Simulation summary

Within LDA, Fe3NiB2 in Fmm2 (under biaxial strain of +1% in the (001) plane) is found to have a volume of 8.4 Å³/atom.